First-principles data

crystal & space group & case & method & result \\
\hline
RhPtNiAl$_{3}$ & #156 & - & DFT-r2SCAN & unit cell dimension a 4.203 Å; c lattice constant 5.183 Å; ρ 9.166 g/cc; nearest-neighbor distance averaged over all atoms 2.529 Å; smallest first-neighbour distance of rhodium 2.515 Å; maximum first-shell Rh–neighbour separation r$_{max}$ 2.987 Å \\
MoNiRu & #187 & on the lattice of MoNiCu & DFT (LDA) & calculated E$_{g}$ 0.00 eV \\
K$_{2}$TlCl$_{3}$ & #71 & +1.5% biaxial strain in the (100) plane & DFT-PBEsol & calculated E$_{g}$ 3.82 eV \\
CaLa$_{2}$Ga$_{3}$ & #123 & - & BEEF-vdW & elastic constant C$_{33}$ 54.45 GPa; elastic constant C$_{44}$ 33.23 GPa; polycrystalline Poisson's ratio ν (Hill average) 0.279; polycrystalline longitudinal sound velocity 3.681 km/s; isotropic aggregate V$_{S}$ 2.039 km/s; Debye temperature from elastic constants 226.5 K \\
Ba$_{2}$Bi$_{2}$O$_{2}$S$_{3}$ & #12 & -2.25% biaxial strain in the (100) plane & DFT-PBEsol & volume per atom 23.3 Å³/atom \\
Ba$_{2}$CdBi$_{2}$ & #36 & - & DFT-PBEsol & volume per atom 38.4 Å³/atom \\
ScSb$_{3}$Ga$_{4}$O$_{12}$ & #3 & - & DFT-HSE06 & volume per atom 13.1 Å³/atom \\
AcHgO6I & P312 & - & MACE-MPA-0 (machine-learned potential) & elastic constant C$_{44}$ 41.61 GPa; polycrystalline Poisson's ratio ν (Hill average) 0.350; polycrystalline longitudinal sound velocity 4.363 km/s; isotropic aggregate V$_{S}$ 2.094 km/s; Debye temperature from elastic constants 277.4 K \\